Task: estimate the ωB97M-V/SMD//B3LYP-D4 with no outer waters result for the aqueous species CeBr(H$_{2}$O)$_{8}$³⁺ (tricapped trigonal prismatic, singlet).
Answer: Ce partial atomic charge (IAO) 1.37 e, IAO charge q(Br) of the ligand atom -0.34 e, ⟨q$_{IAO}$⟩ of the H₂O ligands 0.25 e and intrinsic atomic orbital (IAO) charge of the most positive hydrogen 0.444 e